{"formula": "Cu2CdGeS4", "sg": "I-42m", "xc": "r2SCAN with spin–orbit coupling", "remark": "The undoped crystal's own electrons and holes change the coefficient by 10 μV/K or more up to 10¹⁹ per cm³ at 900 K, and the second set's often at heavier doping and lower temperature too. Those values hang on the gap, and on giving electrons and holes the same relaxation time. r2SCAN usually makes a gap too narrow. HSE06 gives these bands a gap of 1.60 eV", "n_i(600 K) [per cm³]": 2.4e+16, "n_i(900 K) [per cm³]": 5.7e+17}
{"formula": "monoclinic AgBiS3Sn", "sg": "No. 11", "xc": "HSE06 with spin–orbit coupling", "n_i(600 K) [per cm³]": 9.1e+14, "n_i(900 K) [per cm³]": 1e+17}
{"formula": "orthorhombic CuS2SrTeY", "sg": "No. 63", "xc": "r2SCAN with spin–orbit coupling", "remark": "The undoped crystal's own electrons and holes change the coefficient by 10 μV/K or more up to 10¹⁸ per cm³ at 900 K, and the second set's often at heavier doping and lower temperature too. Those values hang on the gap, and on giving electrons and holes the same relaxation time. r2SCAN usually makes a gap too narrow. HSE06 gives these bands a gap of 1.42 eV", "n_i(600 K) [per cm³]": 8.1e+15, "n_i(900 K) [per cm³]": 3.2e+17}
{"formula": "hexagonal As2BaCa", "sg": "No. 189", "xc": "r2SCAN with spin–orbit coupling", "remark": "The undoped crystal's own electrons and holes change the coefficient by 10 μV/K or more up to 10¹⁹ per cm³ at 300 K, up to 10²⁰ at 600 K and up to 10²⁰ at 900 K, and the second set's often at heavier doping and lower temperature too. Those values, of which some even have their sign reversed, hang on the gap, and on giving electrons and holes the same relaxation time. r2SCAN usually makes a gap too narrow. HSE06 gives these bands a gap of 0.46 eV", "n_i(300 K) [per cm³]": 8.1e+17, "n_i(600 K) [per cm³]": 1.3e+19, "n_i(900 K) [per cm³]": 4.8e+19}
{"formula": "Ga2SiSe", "sg": "I-42d", "xc": "HSE06 with spin–orbit coupling", "n_i(900 K) [per cm³]": 2.6e+15}
{"formula": "ZrTi2Ni2Pd2As4", "sg": "Pm", "xc": "HSE06 with spin–orbit coupling", "n_i(300 K) [per cm³]": 1.7e+20, "n_i(600 K) [per cm³]": 2.4e+20, "n_i(900 K) [per cm³]": 3.8e+20}
{"formula": "monoclinic InSb2Se", "sg": "No. 12", "xc": "HSE06 with spin–orbit coupling", "n_i(300 K) [per cm³]": 3.9e+17, "n_i(600 K) [per cm³]": 5.8e+18, "n_i(900 K) [per cm³]": 2.2e+19}
{"formula": "rhombohedral Nb3O6Ti", "sg": "No. 148", "xc": "r2SCAN+U with spin–orbit coupling", "remark": "The undoped crystal's own electrons and holes change the coefficient by 10 μV/K or more up to 10¹⁸ per cm³ at 600 K and up to 10²⁰ at 900 K, and the second set's often at heavier doping and lower temperature too. Those values hang on the gap, and on giving electrons and holes the same relaxation time. HSE06 gives these bands a gap of 1.36 eV", "n_i(600 K) [per cm³]": 5.8e+17, "n_i(900 K) [per cm³]": 1.1e+19}
{"formula": "K2PdAs2", "sg": "Cmcm", "xc": "HSE06 with spin–orbit coupling", "n_i(900 K) [per cm³]": 5.5e+16}
{"formula": "rhombohedral AgCoS2", "sg": "No. 166", "xc": "r2SCAN with spin–orbit coupling", "remark": "The undoped crystal's own electrons and holes change the coefficient by 10 μV/K or more up to 10¹⁹ per cm³ at 600 K and up to 10²⁰ at 900 K, and the second set's often at heavier doping and lower temperature too. Those values, of which some even have their sign reversed, hang on the gap, and on giving electrons and holes the same relaxation time. r2SCAN usually makes a gap too narrow. HSE06 gives these bands a gap of 1.23 eV", "n_i(300 K) [per cm³]": 8.9e+14, "n_i(600 K) [per cm³]": 7.8e+17, "n_i(900 K) [per cm³]": 1e+19}
{"formula": "rhombohedral hafnium(IV) selenide (HfSe2)", "sg": "No. 166", "xc": "r2SCAN with spin–orbit coupling", "remark": "The undoped crystal's own electrons and holes change the coefficient by 10 μV/K or more up to 10¹⁸ per cm³ at 600 K and up to 10¹⁹ at 900 K, and the second set's often at heavier doping and lower temperature too. Those values hang on the gap, and on giving electrons and holes the same relaxation time. r2SCAN usually makes a gap too narrow. HSE06 gives these bands a gap of 0.83 eV", "n_i(300 K) [per cm³]": 6.7e+14, "n_i(600 K) [per cm³]": 3.8e+17, "n_i(900 K) [per cm³]": 4.4e+18}
{"formula": "monoclinic Au2P3", "sg": "No. 12", "xc": "r2SCAN with spin–orbit coupling", "remark": "The undoped crystal's own electrons and holes change the coefficient by 10 μV/K or more up to 10²⁰ per cm³ at 300 K, up to 10²⁰ at 600 K and up to 10²⁰ at 900 K, and the second set's often at heavier doping and lower temperature too. Those values hang on the overlap, and on giving electrons and holes the same relaxation time. r2SCAN can close a real gap. HSE06 gives these bands no gap", "n_i(300 K) [per cm³]": 3.8e+19, "n_i(600 K) [per cm³]": 4.9e+19, "n_i(900 K) [per cm³]": 7e+19}
{"formula": "orthorhombic AgBiK2", "sg": "No. 63", "xc": "r2SCAN with spin–orbit coupling", "remark": "The undoped crystal's own electrons and holes change the coefficient by 10 μV/K or more up to 10¹⁸ per cm³ at 900 K, and the second set's often at heavier doping and lower temperature too. Those values hang on the gap, and on giving electrons and holes the same relaxation time. r2SCAN usually makes a gap too narrow. HSE06 gives these bands a gap of 1.12 eV", "n_i(600 K) [per cm³]": 3e+15, "n_i(900 K) [per cm³]": 2.1e+17}
{"formula": "trigonal CsCu3O2", "sg": "No. 164", "xc": "r2SCAN with spin–orbit coupling", "n_i(900 K) [per cm³]": 6.8e+15}
{"formula": "stannite-type Cu2HgSnTe4", "xc": "HSE06 with spin–orbit coupling", "n_i(300 K) [per cm³]": 1.2e+17, "n_i(600 K) [per cm³]": 2.4e+18, "n_i(900 K) [per cm³]": 9e+18}
{"formula": "cubic HfOs", "sg": "No. 221", "xc": "HSE06 with spin–orbit coupling", "n_i(300 K) [per cm³]": 8.1e+20, "n_i(600 K) [per cm³]": 8.2e+20, "n_i(900 K) [per cm³]": 8.5e+20}